First-principles data

Lu<sub>3</sub>O<sub>6</sub>Sc (R-3, No. 148), Cr<sub>Sc</sub>, 3a (0, 0, 0) / r2SCAN with HSE06 band edges (remark: Its formation energy is below zero at every Fermi level, so either the crystal takes up this defect in bulk, or a competing phase that would limit it isn't listed) / unpaired electron count at charge +3 0.00 / unpaired electron count at charge +2 1 / unpaired electron count at charge +1 2 / unpaired electron count at charge 0 3 / unpaired electron count at charge -1 4
CaCrO<sub>3</sub> (Pnma, No. 62) / r2SCAN+U / energy above hull (E<sub>hull</sub>) 46 meV/atom / theoretical density 4.44 g/cc
monoclinic zirconia, (Nb<sub>Zr</sub>–C<sub>O</sub>) defect complex / HSE06 hybrid DFT (remark: C_O–Nb_Zr(+7) may not be converged) / M<sub>tot</sub> (q = +7) 0 μ_B
Si (silicon), (Te<sub>Si</sub>–N<sub>Si</sub>) defect complex / HSE06 hybrid DFT / M<sub>tot</sub> (q = +1) 0 μ_B
AgCuIn2Te2Se2 (C2), (110) surface, ending in Cu over Se, from the bulk band edges / HSE06 hybrid DFT / E<sub>vac</sub> − E<sub>CBM</sub> 4.77 eV
HoPo (Fm-3m), (100) surface, ending in HoPo over HoPo / r2SCAN+rVV10 / surface relaxation Δz of the outer Ho atoms (relative to the slab center, outward positive) -0.17 Å / surface relaxation Δz of the outer Po atoms (relative to the slab center, outward positive) 0.70 Å
zinc aluminate spinel (Fd-3m, No. 227), V<sub>O</sub> / r2SCAN with HSE06 band edges (remark: further charges may be stable) / zero-phonon line energy E<sub>ZPL</sub> for capture of an electron by the defect with charge +2 3.09 eV / Franck–Condon shift for electron capture at charge +2 1.46 eV / mean phonon energy ħω for electron capture at q = +2 54 meV / lower bound on the HR factor for electron capture at charge +2 27.2 / classical barrier height E<sub>b</sub> for radiationless electron capture at defect charge +2 0.45 eV / peak emission energy E<sub>em</sub> for electron capture at charge +2 (if radiative) 1.62 eV
AgCuGeSe<sub>3</sub> (Cc, No. 9), Mg<sub>Cu</sub>, in the growth environment that most promotes this defect / r2SCAN with HSE06 band edges (remark: further charges may be stable) / formation energy at the VBM for charge state +1 0.06 eV
Ge<sub>3</sub>O<sub>8</sub>Zn<sub>2</sub>(110) surface (P4<sub>3</sub>32, No. 212), a half-occupied layer of Ge<sub>4</sub>O<sub>4</sub> termination above 2 O, from the bulk band edges / r2SCAN meta-GGA / E<sub>vac</sub> − E<sub>CBM</sub> 4.33 eV
BaSm2PtO5 (P4/mbm), Sm-on-Pt antisite defect / r2SCAN with HSE06 band edges (remark: 4f levels left out) / E(+1/0) - E<sub>VBM</sub> 2.70 eV / E<sub>CBM</sub> - E(+1/0) 1.20 eV
Sn0.952Nb0.048Se2 (P-3m1), random alloy / r2SCAN+rVV10 / mixing enthalpy 11.2 meV/atom / regular solution parameter Ω 0.741 eV per shared site / total spin moment per atom 0.02 μ_B/atom / theoretical density 5.80 g/cc / deviation from Vegard's law, (V − V<sub>Vegard</sub>)/V<sub>Vegard</sub> 0.7 %
CdMg<sub>3</sub>Te<sub>4</sub> (P-43m, No. 215), V<sub>Te</sub> / DD-RSH-CAM / E(+2/0) - E<sub>VBM</sub> 1.82 eV / E<sub>CBM</sub> - E(+2/0) 1.52 eV / E(0/-1) - E<sub>VBM</sub> 2.92 eV / E<sub>CBM</sub> - E(0/-1) 0.41 eV / E(-1/-2) - E<sub>VBM</sub> 3.16 eV / E<sub>CBM</sub> - E(-1/-2) 0.18 eV